DFT results

Within optB88-vdW, a (110)-oriented slab of intermetallic Ba2SrZn (thickness t ≈ 8 Å) is found to have an electronic density of states near the Fermi level (within about 0.2 eV) of 1.089 states/eV per atom. Within WC, intermetallic Au3Sn4 (space group C2/m) is found to have an electronic density of states near the Fermi level (within about 0.2 eV) of 0.380 states/eV per atom.